{"formula": "SiPCl", "sg": "Ima2, orthorhombic", "xc": "HSE06 hybrid DFT", "calculated energy gap [eV]": 2.15}
{"formula": "RuO2 (ruthenium(IV) oxide)", "sg": "I41/amd, tetragonal", "xc": "DFT (PBE)", "calculated energy gap [eV]": 0.00, "measured": "RuO2 (rutile, P42/mnm): band gap 0 eV (metallic, no gap)"}
{"formula": "TaWC2", "sg": "P4/mmm, tetragonal", "case": "(100) plane strained biaxially by +3.6%", "xc": "r2SCAN meta-GGA", "calculated energy gap [eV]": 0.00}
{"formula": "CsAu2Cl3", "sg": "Cmcm, orthorhombic", "xc": "DFT (PBE)", "calculated energy gap [eV]": 1.73}